Task: estimate the HSE06-D3(BJ)//r2SCAN+rVV10 result for the reaction F* + H* → HF(g) (recombinative desorption) at the two atoms of one dimer (C-F and C-H) on otherwise H-terminated diamond(001)-(2×1) surface (lateral cell area of 1.01 nm²) (remark: not checked against measurements).
Answer: reaction energy (to the separated products) 3.16 eV, reaction energy (to the adsorbed products, before desorption) 2.73 eV and desorption energy of the gaseous product 0.43 eV

Task: estimate the rev-vdW-DF2 result for H2* → 2 H* on EtCp/Ir(211) at 2.2 EtCp nm⁻² (lateral cell area: 1.82 nm²) (remark: not checked against measurements).
Answer: reaction energy (each species adsorbed separately) -1.19 eV

Q: What does HSE06-D3(BJ)//r2SCAN+rVV10 give for the reaction O-Sb(NMe2)2* + H2O → O-Sb(NMe2)(OH)* + HNMe2 (co-reactant's ligand exchange; following O-H* + Sb(NMe2)3 → O-Sb(NMe2)2* + HNMe2; the grafted Sb is bonded to one O of the surface) on SiO2(101) surface (α-cristobalite) bearing 4.9 OH/nm² as single silanols (lateral cell area of 1.63 nm²) (remark: not checked against measurements; other bonds change too)?
A: The reaction energy (from the separated reactants to the separated products) is -0.26 eV, the reaction energy (from the separated reactants to the adsorbed products, before desorption) is -0.56 eV and the desorption energy of the gaseous product is 0.30 eV.

Q: What does optB88-vdW//rev-vdW-DF2 give for the CH3CH2OH* → CH3CHOH* + H* step on ruthenium(0001) carrying 3.1 preadsorbed N,N'-dimethylacetamidinate (Me-amd) ligands per nm² (1.59 nm² cell, Me-amd: N,N'-dimethylacetamidinate) (remark: not checked against measurements)?
A: The reaction energy (each species adsorbed separately) is 0.44 eV.

Q: What does rev-vdW-DF2//r2SCAN+rVV10 give for the etch step (*Ge)2GeBr2 + HCl(g) → (*Ge)GeBr2Cl + *GeH (HCl breaking the Ge-Ge back bond; once the site has reacted with 1 Br2) on Ge(111) with a full layer of Br, one on each top Ge atom (A = 1.25 nm² per surface cell) (remark: not checked against measurements; an adsorbed atom starts beneath the surface; includes the strain of a crowded layer; other bonds change too; the path was followed in a higher electronic state)?
A: The reaction energy (from the separated reactants to the product) is -1.40 eV.

Task: estimate the r2SCAN+rVV10//rev-vdW-DF2 result for the reaction Rh(cod)* → Rh(cyclo[CH2CH2CHCHCH2CHCHCH])* + H* on Rh(100) (cod: 1,5-cyclooctadiene) (remark: this method puts whole depositions too far uphill).
Answer: reaction energy (each species adsorbed separately) -0.15 eV

Task: estimate the r2SCAN+rVV10//rev-vdW-DF2 result for N2H4* → 2 NH2* on N(CH3)2-precovered Mo(110) (2.7 N(CH3)2/nm²) (lateral cell area: 1.12 nm²) (remark: not checked against measurements).
Answer: reaction energy (each species adsorbed separately) -3.13 eV

Q: What does RPBE//r2SCAN+rVV10 give for the reaction Cl* + H* → HCl(g) (recombinative desorption) at the two atoms of the upper terrace's last dimer (Si-Cl and Ge-H) on otherwise H-terminated Si(001)-(2×1) with rebonded SB steps (lateral cell area of 4.73 nm²) (remark: not checked against measurements)?
A: The reaction energy (to the separated products) is 2.05 eV, the reaction energy (to the adsorbed products, before desorption) is 2.04 eV and the desorption energy of the gaseous product is 0.02 eV.

Q: What does HSE06-D3(BJ)//r2SCAN+rVV10 give for the etch step Cl2(g) → Cl (on 1 O and 1 Ti) + Cl (on 1 Ti), with the surface's Ti-O parted (Cl2 breaking its Cl-Cl bond) on bare anatase TiO2(001) (1.28 nm² cell) (remark: not checked against measurements; the surface is metastable, as it has a lower form)?
A: The reaction energy (from the separated reactants to the product) is -1.35 eV.

Task: estimate the optB88-vdW//rev-vdW-DF2 result for Al(CH3CH(CH2)CH3)(Me-amd)_ad → Al(Me-amd)_ad + CH3CH(CH2)CH3_ad on a RuAl(110) slab with a mixed Al/Ru top layer (Me-amd: N,N'-dimethylacetamidinate) (remark: this method puts whole depositions too far uphill).
Answer: reaction energy (each species adsorbed separately) 0.11 eV

Q: What does rev-vdW-DF2//r2SCAN+rVV10 give for the reaction SiCl3* + H* → SiCl2* + HCl(g) (elimination from an adsorbed fragment; the group's Cl leaves with the other site's H, and its Si atom bonds to that site) at two neighbouring rebonded atoms at a step's foot (Si-SiCl3 and Si-H) on otherwise H-covered Si(001)-2×1 with rebonded SB steps (4.73 nm² cell) (remark: not checked against measurements)?
A: The reaction energy (to the separated products) is 1.88 eV.

Q: What does RPBE//r2SCAN+rVV10 give for the ligand transfer F* + AlCl(CH3)2 → CH3* + AlFCl(CH3), which hands CH3 to a top Sc atom (originally bonded to 5 F; already with 2 CH3 in place of as many F) on fivefold site on the (100) surface of ScF3 (A = 1.62 nm² per surface cell) (remark: not checked against measurements; other bonds change too)?
A: The reaction energy (from the separated reactants to the adsorbed products, before desorption) is 0.90 eV.

Task: estimate the rev-vdW-DF2 result for the reaction Al(EtCp)(CH3)* → Al(EtCp)* + CH3* on Al-terminated Ni2Al3(10-11) (remark: this method puts whole depositions too far uphill; an adsorbate's ring lies on the surface, and has nearly left its metal).
Answer: reaction energy (each species adsorbed separately) -0.39 eV

Q: What does optB88-vdW//rev-vdW-DF2 give for the reaction cyclo[C(CH2CH3)(SiH3)CHCHCHCH]* → (EtCp)* + SiH3* on Co/Si-terminated CoSi2(110) (remark: not checked against measurements)?
A: The reaction energy (each species adsorbed separately) is -0.66 eV.

Q: What does RPBE//r2SCAN+rVV10 give for the reaction O-H* + InMe3 → O-InMe2* + CH4 (first ligand exchange) on hydroxylated m-HfO2(-111) (2.3 terminal OH, 2.3 bridging OH and 2.3 H2O per nm²) (lateral cell area of 1.31 nm²) (remark: not checked against measurements)?
A: The reaction energy (from the separated reactants to the separated products) is -1.35 eV, the reaction energy (from the separated reactants to the adsorbed products, before desorption) is -1.22 eV and the desorption energy of the gaseous product is -0.12 eV.

Task: estimate the r2SCAN+rVV10 result for the reaction Si-O + HBr → Si-Br + H-O of one molecule with one Si-O bond in BPSG dielectric containing three boron and two phosphorus atoms per 14 silicon atoms (represented by Si28B6P4O75) (for one representative 1.62 Å Si–O bond, attacked Si coordinated by 4 O, leaving O by 2 Si, Si–O–Si angle 142°) (remark: this method missed its lab check on reaction energies; the glass is a bond-switching model; the attacked bond doesn't fully break).
Answer: reaction energy (from the free gas and the empty glass, negative if favourable) 1.35 eV